Calculations on nitrogen on the oxygen site near the interface of SiO2 on polar-face GaN (GaN(000-1) N-face/amorphous SiO2, interface 2, 2.0 Å into the SiO2, site with 1 Ga + 1 Si nearest neighbours) with HSE (remark: one site in one model; this method missed its lab check) yield an E(+1/0) − E_V, with E_V of amorphous SiO2 of 2.56 eV, a trap level (+1/0) below E_C of a-SiO2 of 4.92 eV, an E(0/-1) − E_V, with E_V of GaN of 1.97 eV, a (0/-1) charge transition level below the CBM of GaN of 1.24 eV, an E(0/-1) − E_V, with E_V of amorphous SiO2 of 3.01 eV and a trap level (0/-1) below E_C of a-SiO2 of 4.46 eV. With HSE, we obtain for interstitial Zn near the interface of amorphous SiO2 on amorphous InGaZnO4 (model 2) (0.7 Å into the amorphous SiO2 from interface 1, bonded to 4 O at charge +2, bonded to 4 O at charge 0) (remark: one site in one model; one charge is only metastable; includes a wider rearrangement of the stack; this method missed its lab check) an E(+2/0) − E_V, with E_V of amorphous SiO2 of 4.09 eV and a trap level (+2/0) below E_C of a-SiO2 of 3.39 eV.